Calculated properties

r²SCAN predicts that one P atom captured by the Co monovacancy in CoSi2 (space group Fm-3m, #225) (P at a site neighboring 8 Si) has a P vibrational energy ħω (lowest of three modes, frozen host lattice) of 34 meV, an energy quantum of the second-highest of the three localised phosphorus vibrations with the host held fixed of 34 meV and a highest P vibrational frequency ħω in the rigid-lattice approximation of 34 meV.